tungsten cluster containing 6 atoms on alpha-cristobalite SiO2(101), single silanol density 4.9 per nm², lowest-lying isomer found, unreacted with the support
functional: DFT-PBEsol
remark: the same calculation in r2SCAN+rVV10 missed its lab check; may include a change of the surface itself; rests on an intact structure that is metastable against reacting with the surface
E_b = [n E_adatom/slab − E_cluster/slab − (n − 1) E_slab]/n: 5.21 eV
formation energy per metal atom (reference: bulk metal): 3.44 eV
E_b/n relative to isolated gas-phase atoms (positive = bound): 5.71 eV
dissociation energy into adsorbed 3-atom and 3-atom clusters: 8.66 eV

a 2-atom Co cluster on Si(100)-(2×1), with one F on each dimer atom, lowest form found, including any reaction with the surface
functional: rev-vdW-DF2
remark: the same calculation in r2SCAN+rVV10 missed its lab check; an atom lies within the surface; it reacts with the surface, and a lower structure may well be missing
E_b = [n E_adatom/slab − E_cluster/slab − (n − 1) E_slab]/n: 0.03 eV
formation energy per metal atom (reference: bulk metal): 0.93 eV
E_b/n relative to isolated gas-phase atoms (positive = bound): 4.24 eV

cluster of 3 Ta atoms on TiN(111) where the next N layer is replaced in full by NH, lowest-energy structure found, surface reactions included
functional: r2SCAN+rVV10
remark: this method missed its lab check; it reacts with the surface, and a lower structure may well be missing; an idealized termination
E_b = [n E_adatom/slab − E_cluster/slab − (n − 1) E_slab]/n: -0.44 eV
formation energy per metal atom (reference: bulk metal): 0.39 eV
E_b/n relative to isolated gas-phase atoms (positive = bound): 7.91 eV

a 4-atom Cu cluster on monolayer WSe2, lowest form found, unreacted with the surface
functional: r2SCAN+rVV10
remark: this method missed its lab check
E_b = [n E_adatom/slab − E_cluster/slab − (n − 1) E_slab]/n: 0.92 eV
formation energy per metal atom (reference: bulk metal): 1.90 eV
E_b/n relative to isolated gas-phase atoms (positive = bound): 2.24 eV
dissociation energy into adsorbed 2-atom and 2-atom clusters: 1.55 eV

Bi_3/α-Al2O3(0001) (clean surface), lowest-lying isomer found, unreacted with the support
functional: rev-vdW-DF2
remark: the same calculation in r2SCAN+rVV10 missed its lab check; the flat form isn't level
E_b = [n E_adatom/slab − E_cluster/slab − (n − 1) E_slab]/n: 1.23 eV
energy required to detach a single atom from the cluster onto the bare surface as an isolated adatom: 1.73 eV
E_b/n relative to isolated gas-phase atoms (positive = bound): 2.33 eV